First-principles data

CCO* dissociation into CO* and C* on Mo(321) / harmonic transition-state theory on RPBE//rev-vdW-DF2 / log10 of the forward rate constant in s⁻¹ (200 °C) 4.3 / log10 of the forward rate constant in s⁻¹ (300 °C) 5.8 / log10 of the forward rate constant in s⁻¹ (400 °C) 6.9 / log10 of the backward rate constant in s⁻¹ (300 °C, per site at unit coverages) 5.0
reaction Ru(tmm)* + O* → Ru(CH2C(CH)CH2)* + OH* on Ru(0001), tmm: trimethylenemethane / harmonic transition-state theory on RPBE//rev-vdW-DF2 / log10 of the forward rate constant in s⁻¹ (200 °C, per site at unit coverages) -1.7 / log10 of the forward rate constant in s⁻¹ (300 °C, per site at unit coverages) 0.9 / log10 of the forward rate constant in s⁻¹ (400 °C, per site at unit coverages) 2.7 / log10 of the backward rate constant in s⁻¹ (300 °C, per site at unit coverages) 3.5
SiN* + * → N* + Si* on Ir(111), with * a surface site / harmonic transition-state theory on rev-vdW-DF2 (remark: this method missed its lab check on barriers) / log10 of the forward rate constant in s⁻¹ (200 °C) 10.0 / log10 of the forward rate constant in s⁻¹ (300 °C) 10.4 / log10 of the forward rate constant in s⁻¹ (400 °C) 10.7 / log10 of the backward rate constant in s⁻¹ (300 °C, per site at unit coverages) 5.3
H-transfer step from adsorbed CH₃CNC to the Rh(111) surface, CH₃CNC* → CH₂CNC* + H* / harmonic transition-state theory on RPBE//rev-vdW-DF2 / log10 of the forward rate constant in s⁻¹ (200 °C) 3.5 / log10 of the forward rate constant in s⁻¹ (300 °C) 5.0 / log10 of the forward rate constant in s⁻¹ (400 °C) 6.0 / log10 of the backward rate constant in s⁻¹ (300 °C, per site at unit coverages) 7.9
reaction of adsorbed H₂O with adsorbed Cl to form adsorbed HCl and adsorbed OH on the Si-terminated (101̄2) facet of NbSi₂ / harmonic transition-state theory on RPBE//rev-vdW-DF2 / log10 of the forward rate constant in s⁻¹ (200 °C, per site at unit coverages) 4.6 / log10 of the forward rate constant in s⁻¹ (300 °C, per site at unit coverages) 5.7 / log10 of the forward rate constant in s⁻¹ (400 °C, per site at unit coverages) 6.6 / log10 of the backward rate constant in s⁻¹ (300 °C, per site at unit coverages) 7.4